Computed values

At the ωB97M-V//ωB97X-D3(BJ) level, the gas-phase dissociation TiOBr⁺ → TiO⁺ + Br (remark: not checked against measurements; unsure, as CCSD(T) disagrees) shows an energy of dissociation at 0 K of 2.63 eV. According to ωB97M-V//ωB97X-D3(BJ), the gas-phase dissociation TaEtCl3⁺ (rearranged) → TaEtCl2 + Cl⁺ (remark: not checked against measurements; a ground state's spin is unsure) has an energy of dissociation at 0 K of 10.94 eV. At the ωB97M-V//ωB97X-D3(BJ) level, the gas-phase dissociation OMCTS⁺ → C7H21O4Si4 (SMILES C[Si]1O[Si](C)(C)O[Si](C)(C)O[Si](C)(C)O1) + CH3⁺ (parent molecule: octamethylcyclotetrasiloxane) (remark: not checked against measurements) shows an energy of dissociation at 0 K of 4.96 eV. According to ωB97M-V//ωB97X-D3(BJ), the gas-phase reaction MoH(CO)⁻ → Mo(CO)⁻ + H (remark: not checked against measurements; a ground state's spin is unsure; spin-contaminated) has an energy of dissociation at 0 K of 2.97 eV. According to ωB97M-V//ωB97X-D3(BJ), the gas-phase dissociation GaMe(OSiH3)⁺ → GaMe⁺ + SiH3O (remark: not checked against measurements) has an energy of dissociation at 0 K of 4.25 eV. According to ωB97M-V//ωB97X-D3(BJ), the gas-phase dissociation WO(NMe2)2⁺ → W(NMe2)2 + O⁺ (remark: not checked against measurements; a ground state's spin is unsure) has an energy of dissociation at 0 K of 15.14 eV. At the ωB97M-V//ωB97X-D3(BJ) level, the gas-phase dissociation ZrF4(NMe3)⁻ → ZrF3(NMe3)⁻ + F (remark: not checked against measurements; the ion is at best metastable; a dipole-bound anion wouldn't show in this basis) shows an energy of dissociation at 0 K of 6.31 eV. At the ωB97M-V//ωB97X-D3(BJ) level, the gas-phase dissociation CF3CH=CHCF3⁻ → CF3CHCH⁻ + CF3 (parent molecule: (E)-1,1,1,4,4,4-hexafluoro-2-butene) (remark: not checked against measurements) shows an energy of dissociation at 0 K of 3.56 eV. According to ωB97M-V//ωB97X-D3(BJ), the gas-phase dissociation Cu(PMe3)⁻ (in loosely held pieces) → Cu⁻ + PMe3 (remark: not checked against measurements) has an energy of dissociation at 0 K of 0.27 eV. According to ωB97M-V//ωB97X-D3(BJ), the gas-phase dissociation Ru(CO)3(NCMe)⁺ → Ru(CO)2(NCMe) + CO⁺ (NCMe: acetonitrile) (remark: not checked against measurements; far from the other functionals) has an energy of dissociation at 0 K of 9.54 eV. At the ωB97M-V//ωB97X-D3(BJ) level, the gas-phase dissociation 1,2,4,5-C6H2F4⁺ → C6HF4⁺ (SMILES Fc1[c]c(F)c(F)cc1F) + H (parent molecule: 1,2,4,5-tetrafluorobenzene) (remark: not checked against measurements; a ground state's spin is unsure; spin-contaminated) shows an energy of dissociation at 0 K of 5.30 eV. According to ωB97M-V//ωB97X-D3(BJ), the gas-phase dissociation Cu(acac)(NCMe)⁺ → Cu(NCMe) + acac⁺ (rearranged) (NCMe: acetonitrile, acac: acetylacetonato) (remark: not checked against measurements; the double hybrid and the other functionals disagree) has an energy of dissociation at 0 K of 5.91 eV. According to ωB97M-V//ωB97X-D3(BJ), the gas-phase dissociation AlMe2(vinyl)⁺ → AlMe2 + C2H3⁺ (remark: not checked against measurements) has an energy of dissociation at 0 K of 3.63 eV. At the ωB97M-V//ωB97X-D3(BJ) level, the gas-phase dissociation TaI5⁻ → TaI4 + I⁻ (remark: not checked against measurements) shows an energy of dissociation at 0 K of 2.09 eV. At the ωB97M-V//ωB97X-D3(BJ) level, the gas-phase reaction Al(CF3)3⁻ → Al(CF3)2⁻ + CF3 (remark: not checked against measurements) shows an energy of dissociation at 0 K of 2.84 eV. At the ωB97M-V//ωB97X-D3(BJ) level, the gas-phase dissociation SiF3(NH2)⁻ → SiF2(NH2) + F⁻ (remark: not checked against measurements; the ion is at best metastable; a dipole-bound anion wouldn't show in this basis) shows an energy of dissociation at 0 K of 2.87 eV.